Calculated properties

gamma-Ge$_3$N$_4$, +3% [111] uniaxial strain, lateral dimensions fixed | r2SCAN | E$_{strained}$ − E$_{unstrained}$: 15.12 meV per atom | tension-positive uniaxial stress: 15.87 GPa
C2HgN2S2 (space group P21/c), on the lattice of C2HgN2Se2 | evGW@r²SCAN | computed E$_g$^dir: 5.778 eV
AlPd$_2$Pt (space group P4/mmm) | PET-MAD-S 1.6 (machine-learned potential) | softest optical mode frequency at q = 0 (negative if unstable): 115.5 1/cm
SrGeNb$_2$O$_8$ (space group C2/m), (001) in-plane biaxial strain of -3% | PBEsol (remark: without LO-TO splitting) | highest phonon wavenumber at q = 0 (without LO–TO splitting): 896 1/cm
Au (space group Fm-3m), +1% uniaxial strain along [110] | vdW-DF3-opt2 | computed band gap E$_g$: 0.00 eV [lab value: unstrained Au (Fm-3m): band gap = 0 eV (a metal, no gap)]
NbO (space group Pm$\bar{3}$m), +1% [111] uniaxial strain, lateral dimensions fixed | r2SCAN | out-of-plane (c-axis) ρλ product: 11.32 10⁻¹⁶ Ω m² | E$_{strained}$ − E$_{unstrained}$: 1.606 meV per atom | tension-positive uniaxial stress: 4.101 GPa
β-Cu$_3$Ti, uniaxial [100] strain of -1.5% | r2SCAN | a-axis length: 4.206 Å | unit-cell edge length b: 5.418 Å | cell parameter along the c axis: 4.389 Å | crystal density: 7.918 g/cc | mean nearest-neighbour distance: 2.521 Å | minimum first-shell distance around Ti: 2.562 Å
Pb$_5$Si$_2$C (space group Cmm2) | r2SCAN | cell volume per atom: 27.3 Å3/atom
SrAg6F8 (space group R-3), -3% uniaxial strain along [1-100] | PBEsol (remark: doubtful) | ε(0): 12.0
TaLuN$_2$ (space group P6$_3$/mmc) | PBEsol | enthalpy of formation: -1.69 eV atom⁻¹
NbWS$_2$Se$_2$ (space group P3m1) | rVV10 | cell volume per atom: 20.7 Å3/atom
HfTi2SiO8 (space group Imm2) | PBEsol | electron effective mass m*: 1.61 m₀
Si$_5$C (space group I$\bar{4}$m2), under 5 GPa | HSE06 | average DOS within approximately ±0.2 eV of the Fermi level: 0.015 states/eV per atom
trigonal Se (space group P3$_1$21) | r²SCANh | computed band gap E$_g$: 1.58 eV [lab value: band gap = 1.84 eV (gray, helical chains)]
Hf2TiPt9 (space group P-3m1) | MS-B86bl | cell volume per atom: 15.5 Å3/atom
Ir$_2$TaZr (space group Pm) | SG4 | enthalpy of formation: -0.67 eV atom⁻¹
ReSTe (space group P-6m2) | r²SCAN+rVV10 | compression modulus: 46 GPa
KYPo2 (space group P63/mmc) | PBEsol | directionally averaged hole effective mass (harmonic mean): 0.287 m₀ | G$_{VRH}$: 15.46 GPa | polycrystalline Young's modulus (Hill): 38.84 GPa | C11: 47.89 GPa | C12: 17.72 GPa
Ti2WAu (space group Ama2) | PET-OMAD-S (machine-learned potential) (remark: without LO-TO splitting) | highest phonon wavenumber at q = 0 (without LO–TO splitting): 313 1/cm
Co2SnGe2 (space group P-3m1) | vdW-DF-cx | enthalpy of formation: -0.10 eV atom⁻¹
TiWInC (space group P-6m2) | PBEsol | enthalpy of formation: -0.39 eV atom⁻¹
KNa2P (space group R3m) | PBEsol | compression modulus: 15 GPa
KCs$_4$ClI$_4$ (space group Immm) | HSE06 | average distance from K to its 6 nearest neighbors: 3.650 Å
NbTa$_5$N$_6$ (space group P$\bar{6}$) | PBEsol | enthalpy of formation: -1.34 eV atom⁻¹
AlRh$_2$Nb (space group P4/mmm) | PBEsol | compression modulus: 229 GPa
Zn$_3$BeTe$_4$ (space group P$\bar{4}$3m), (001) in-plane biaxial strain of -3% | BLYP+D3(BJ)-ATM (remark: without LO-TO splitting) | highest phonon wavenumber at q = 0 (without LO–TO splitting): 454 1/cm
In5N2As2Sb (space group R3m) | PET-OMAD-S (machine-learned potential) | softest optical mode frequency at q = 0 (negative if unstable): 20.61 1/cm
NiTiSi$_2$ (space group P4/nmm) | PBEsol | compression modulus: 148 GPa
Na$_2$K$_2$SiO$_4$ (space group C2/m) | r2SCAN | enthalpy of formation: -1.70 eV atom⁻¹
NbY$_6$Se$_{12}$ (space group R$\bar{3}$) | r2SCAN | average DOS within approximately ±0.4 eV of the Fermi level: 0.489 states/eV per atom
Fe$_2$PbI$_6$ (space group C2/m) | PBEsol+DMFT | computed band gap E$_g$: 1.65 eV
GaRe$_2$C (space group R3m) | HSE06 | computed band gap E$_g$: 0.00 eV